Calculated properties

Within DFT (PBEsol), an α-In2Se3-type monolayer of AlGaTe3 (Te-Al-Te-Ga-Te from the bottom) (relaxed from a polar start, fourfold metal below and sixfold above) (remark: not checked against measurements; rough, as the gap is nearly or fully closed; the polar form is unstable; another form is lower than the polar one) is found to have a computed band gap Eg of 0.12 eV.
Platinum substituting for zirconium (Pt_Zr) in monoclinic ZrO2 [No. 14] (overall spin moment 2 μB when the defect charge is +2, 1 μB when it is +1) was studied in HISS (remark: the same atoms are lower as another defect; the host itself traps this carrier about as well; this method missed its lab check), where its (2+/+) CTL above the VBM equals 0.58 eV and its (2+/+) CTL below the CBM equals 5.55 eV.
Within DD-r2SCAN, the phosphorus–phosphorus complex (P_Ge–P_Ge) in Ge (overall spin moment 0 μB when the defect charge is +2, 1 μB when it is +1) (remark: the pair isn't bound at some charges; from an extrapolated curve; such barriers missed their lab check, and real ones can be far lower) is found to have a classical thermal barrier for electron capture from the 1D configuration-coordinate model, starting charge state +2 of 0.13 eV, a Marcus activation energy for electron capture by the defect in charge state +2 of 0.04 eV and a Marcus activation energy for hole capture by the defect in charge state +1 of 0.05 eV.
The reaction Zn-O + HCl → Zn-Cl + H-O of one molecule with one Zn-O bond in amorphous ZnSnO3 (at one 2.1 Å bond picked as typical, with the attacked Zn bonded to 6 O, and the leaving O to 3 Zn and 1 Sn at angles of 89°, 107° and 148° to the bond) was studied in r2SCAN on r2SCAN+rVV10 geometries (remark: the same calculation in r2SCAN+rVV10 missed its lab check on reaction energies; a learned potential made the glass; other bonds change too; the search is unsure in glasses with a metal; the molecule falls apart with no barrier; the energy may include a settling of the glass), where its net reaction energy E_rxn (reference: molecule in vacuum and empty glass matrix, negative values favorable) equals 1.18 eV.
The band of the Ga-O stretch of O bonded to Ga and Zn (mixed with the motion of the slab's own bonds; Zn-O stretch of O bonded to Ga and Zn; one mode per cell) at the reacting site after the step O-H* + O-ZnEt* → (O)2Zn* + C2H6 (earlier: ZnEt2 binds at O-H and loses Et as C2H6) on OH-terminated amorphous InGaZnO4 (6.9 OH nm⁻²) (cell area 1.2 nm²) was studied in DFT (PBEsol) (remark: such values missed their lab check in r2SCAN+rVV10; one small patch, and a learned potential made the glass; the product may have lower forms), where its ν̃_harm equals 605 cm⁻¹.
Within HSE06 ΔSCF on r2SCAN geometries, the cadmium–phosphorus complex (Cd_In–P_In) in InP (charge -1, atom: P with 3 In at 2.52 to 2.53 Å, 2.3 Å from the defect) (remark: such values missed their lab check, which had only other elements; one k-point can split like atoms by about 0.3 eV) is found to have a P 2p binding energy shift with respect to the pristine bulk of -0.85 eV.
Within r2SCAN+rVV10, a RhAl/ZrO2/RhAl capacitor (polar Pca2_1 (001) film, (110) electrodes, short-circuited) (8 cation planes thick, CsCl-type RhAl strained to fit the film, abrupt single-domain model, polarization counted from cubic fluorite, polarized from bottom to top, with one O moved from the film's outermost layer into the electrode at the bottom interface, one per 80 Å², neutral cell, planes counted from the interface that the polarization points away from) (remark: not checked against measurements; the moved atom left the layer that it was put in) is found to have an energy shift of the bands in cation layer 1 upon defect formation (EF set to zero) of -0.02 eV, an energy shift of the bands in cation layer 2 upon defect formation (EF set to zero) of -0.15 eV, an energy shift of the bands in cation layer 3 upon defect formation (EF set to zero) of -0.11 eV, an energy shift of the bands in cation layer 4 upon defect formation (EF set to zero) of -0.08 eV, an energy shift of the bands in cation layer 5 upon defect formation (EF set to zero) of -0.06 eV and an energy shift of the bands in cation layer 6 upon defect formation (EF set to zero) of -0.04 eV.
The ligand transfer F* + BCl3 → Cl* + BFCl2, which hands Cl to a top Sn atom (originally bonded to 6 F; already with 1 Cl in place of as many F) on (001) surface of SnF4 (1.65 nm² surface cell) was studied in RPBE//r2SCAN+rVV10 (remark: r2SCAN+rVV10 missed its lab check on barriers), where its activation barrier relative to the adsorbed state equals 0.98 eV, its energy of the transition state relative to the isolated reactants equals 1.22 eV and its reverse barrier from the adsorbed products equals 0.40 eV.
outward diffusion of S at the W(100) surface (1.2 S atoms/nm², from its most stable site 2.15 to 4.3 Å deep to that on the surface) was studied in BEEF-vdW on rescaled rev-vdW-DF2 geometries (remark: not checked against measurements; a host atom moved far off its site; the saddle leads to a state with a displaced host atom; not the effective barrier, as the route passes a lower minimum that would trap the atom), where its ETS − EIS without zero-point energy equals 0.46 eV.
A Ga atom (bonded to 4 O; to 5 O without the defect; 2.22 Å from the defect) at an O vacancy (charge 0; the missing O was bonded to 2 In and 2 Ga; nearest metals Ga at 1.6 Å, In at 2.1 Å, Ga at 2.2 Å, In at 2.4 Å and Ga at 3.4 Å) in amorphous InGaO_x (In/Ga = 2/1) was studied in DFT (r2SCAN) (remark: not checked against measurements; a learned potential made the glass; the structure isn't a minimum in HSE06; with the core hole its sign may differ), where its initial-state Ga 1s core-level binding energy shift relative to the Ga average in the defect-free film equals 0.34 eV and its initial-state Ga 1s core-level shift (CLS) from the same atom's binding energy in the pristine structure equals 0.42 eV.
Within DFT (PBEsol), wurtzite GaN with Be on 4.17% of the cation sites and Ti on 4.17% of the cation sites (stress-free, one quasi-random Ga44Be2Ti2N48 cell, uniform polarization reversal through the layered hexagonal structure) (remark: the same calculation in r2SCAN+rVV10 missed its lab check; real films switch at far lower fields) is found to have an Ec,int from the path's maximum slope, forward direction of 34.5 MV/cm and an intrinsic coercive field from max. dE/dP along the path, backward switching of 33.7 MV/cm.
The reaction Fe(CH3)2* + F* + CH4(g) → Fe(CH3)3* + HF(g) at a top Fe atom (originally bonded to 5 F) on FeF3(01-12), fivefold site (1.33 nm² surface cell) was studied in HSE06-D3(BJ)//r2SCAN+rVV10 (remark: not checked against measurements; a state may be metastable; its electronic state is in doubt), where its energy change on ligand uptake equals 2.12 eV.
Within PBEsol on HSE06 geometries, iridium at an interstitial site (Ir_i) in 4H-SiC (4H polytype, charge +2, spin 1/2, about Cs symmetry, nucleus: Si with 4 C at 1.87 to 1.88 Å, 3.76 Å from the atom with the most spin) (remark: this charge is never the stable one; sensitive to the k-mesh; the isotropic part lacks core polarization) is found to have a ²⁹Si isotropic hf coupling (Axx + Ayy + Azz)/3 of -27.8 MHz and an anisotropic HF interaction constant b for ²⁹Si (defined by A∥ = a + 2b) of -1.93 MHz.
Within hybrid DFT (HSE06), interstitial B in α-quartz SiO2 [P3221] (net spin 0 μB at charge +3 and 1 μB at charge +2) (remark: one charge is never the lowest (negative U); an unsure charge correction; one vibration describes it poorly; from an extrapolated curve; such values missed their lab check) is found to have a S (q = +2, from the q = +3 geometry) of 66.
A B atom (bonded to 3 F, and to O of the surface) of intact adsorbed BF3 on (0001)-oriented β-Si3N4 with surface concentrations of 6.0 × 10¹⁴ OH/cm² and 6.0 × 10¹⁴ NH/cm² (surface coverage 0.67 nm⁻²) was studied in PBEsol ΔSCF on r2SCAN+rVV10 geometries (remark: its lab check passed, but had no case like this; the surface is metastable, as it has a lower form; a bond of the surface opens), where its B 1s binding energy (referenced to the vacuum level of the adsorbate-free surface, calibrated to one measured line) equals 198.94 eV.
Within PBE0-D3(BJ)//ωB97X-D3(BJ), the product complex of the gas-phase ligand exchange WOCl4 + In(CH3)3 → WO(CH3)Cl3 + In(CH3)2Cl (singlet) (remark: not checked against measurements) is found to have a ΔH(298 K) relative to separated reactants of -129.6 kJ/mol.